Computed values

* Mo2O3(AsO4)2 (No. 85): hybrid DFT (HSE06) computed energy gap 3.45 eV
* CuTe2O4I (Pca21): r²SCAN+rVV10 cell volume per atom 18.5 Å3/atom
* Mo3O4 (No. 141): r²SCAN+U (remark: the magnetic order is undecided) maximum local magnetic moment 2.32 Bohr magnetons, Js 0.00 T
* ScFe3Si2 (No. 191), (21-32) surface: DFT (r2SCAN) E_surf 2.24 J/m^2
* Nb4CoGa (P4/nbm): DFT (r2SCAN) calculated density 8.46 g cm⁻³, energy above the convex hull of competing phases 54 meV/atom, cohesive energy Ec 5.73 eV per atom, DOS(EF) 0.67 per eV per atom
* Ba5Zr4O12 (No. 139): DFT (r2SCAN) calculated density 6.07 g cm⁻³, energy above the convex hull of competing phases 55 meV/atom, cohesive energy Ec 6.56 eV per atom, DOS(EF) 0.06 per eV per atom
* B2O2S (P63/mcm): DFT (r2SCAN) total magnetic moment per atom 0.00 μB per atom
* Mg8Hf3BiN2 (P-3m1): DFT (PBEsol) G-modulus 26 GPa, modulus of elasticity 69 GPa
* FeAlN2 (No. 122), neutral v(Al) center: DFT (r2SCAN) total magnetic moment difference (cell with one vacancy minus perfect cell) 3 Bohr magnetons
* BeGaPSe (No. 160): hybrid DFT (HSE06) computed energy gap 2.34 eV
* BiMg2Sb3I4 (R3m): HSE06+D3 computed energy gap 1.35 eV
* Ba4ZnO (No. 63), (3 1 0) surface: PET-MAD MLIP molecular adsorption energy of NH3 (MLIP-relaxed structures) -0.60 eV
* BaAg2GeS4 (I222): DD-r²SCANH with spin-orbit coupling lowest direct band-to-band transition energy minus band gap in DD-r2SCANH 0.06 eV
* SrAg2SiS4 (No. 23): r²SCAN+rVV10 cell volume per atom 21.6 Å3/atom
* Ti4VN5 (Immm): DFT (r2SCAN) calculated density 5.51 g cm⁻³, energy above the convex hull of competing phases 11 meV/atom, cohesive energy Ec 6.55 eV per atom, DOS(EF) 0.37 per eV per atom
* Ce6RuTe2 (No. 189): r²SCAN+rVV10 (remark: the magnetic order is undecided) maximum local magnetic moment 1.09 Bohr magnetons, Js 0.00 T, absolute DOS spin polarization at EF 0.00 %, FM stabilisation energy against the most favourable competing order -6 meV per magnetic atom
* Ni3Ru2Al6 (Immm), (001) surface, no spin: DFT-LDA work function φ 4.93 eV
* SrNb2Se4 (No. 35): r²SCAN+rVV10 bulk modulus B 71 GPa
* CeTi7N8 (No. 225): DFT (r2SCAN) calculated density 5.93 g cm⁻³, cohesive energy Ec 6.47 eV per atom, DOS(EF) 0.475 per eV per atom
* Ni13Pd2 (No. 2), (2 1 -3) surface: DFT (r2SCAN) work function φ 4.69 eV
* Sc2Ru3Sn2 (I4/mmm), (001) surface: DFT (r2SCAN) E_surf 0.63 J/m^2
* R-Nb2O5 (C2/m): DFT (r2SCAN) enthalpy of formation -2.89 eV per atom; vs experiment: Nb2O5 (phase not stated): formation enthalpy = -1905 kJ/mol, or -2.821 eV/atom (298 K)
* TiFeCuSb (F-43m), (210) surface: DFT (r2SCAN) E_surf 1.01 J/m^2
* BaYAgTe3 (No. 63): r²SCAN+rVV10 calculated density 6.19 g cm⁻³, energy above the convex hull of competing phases -32 meV/atom, cohesive energy Ec 4.37 eV per atom